Calculated properties

Q: What does r²SCAN give for an In atom (bonded to 5 O; 3.85 Å from the defect) at interstitial H (charge +1; as a hydroxyl; nearest metals Ga at 2.4 Å, Zn at 2.5 Å, In at 2.9 Å, Zn at 2.9 Å and Zn at 3.0 Å) in low-density a-InGaZnO4 model with ρ = 5.24 g·cm⁻³ (remark: not checked against measurements; a learned potential made the glass; includes a lasting rearrangement of the glass; without the cell's charged background, about 0.2 eV higher per unit of positive charge; with the core hole its sign may differ)?
A: The initial-state indium 1s core-electron binding energy minus its mean value in the film without defects is 0.35 eV and the initial-state contribution to the In 1s binding energy shift, referenced to the same atom with no defect present is 0.04 eV.

Task: estimate the GGA-PBEsol result for the band of the C-C stretch of CH3 bonded to C (mixed with the N-C stretch of CH3 bonded to N; one mode per cell) at the reacting site before the step O-H* + O-Hf(NEtMe)3* → (O)2Hf(NEtMe)2* + HNEtMe (earlier: Hf(NEtMe)4 binds at O-H and loses NEtMe as HNEtMe) on amorphous SiO2 with 4.1 OH per nm² (1.5 nm² cell) (remark: such values missed their lab check in r2SCAN+rVV10; one small patch, and a learned potential made the glass).
Answer: harmonic vibrational wavenumber ν̃ 1026 1/cm